Computed values

MgO, complex of substitutional fluorine on the oxygen site and substitutional boron on the magnesium site, charge +1, spin 1/2, about Cs symmetry, nucleus: F with 5 Mg at 2.00 to 2.20 Å, part of the defect, 2.75 Å from the atom with the most spin by DD-PBE0 on HSE06 geometries → ¹⁹F isotropic hfc constant 364 MHz, anisotropic hf coupling A_aniso of ¹⁹F (A∥ = A_iso + 2A_aniso) 29.3 MHz, spin density integrated over the atom's Voronoi cell 0.047 electrons
monoclinic HfO2 [P21/c], complex of substitutional zirconium on the hafnium site and substitutional titanium on the hafnium site, charge -2, spin 1, about C1 symmetry, nucleus: Zr with 7 O at 1.96 to 2.31 Å, part of the defect, 3.91 Å from the atom with the most spin by PBEsol on HSE06 geometries (remark: not checked against measurements) → quadrupolar coupling constant of ⁹¹Zr -33.6 MHz
Pt(CO)2 adsorbed on Pt(111) by RPBE//rev-vdW-DF2 (remark: the same calculation in rev-vdW-DF2 missed its lab check) → ΔEf [Pt(s), CH4(g), H2O(g), H2(g) reference] 3.22 eV
Ir [Fm-3m], In randomly substituted for Ir, concentration of 12.0 per 100 host sites by DFT-PBEsol → density 20.7 g/cm³, volume change relative to the perfect crystal with the same number of lattice sites (uncertainty at least 0.5 percentage points) 4.2 %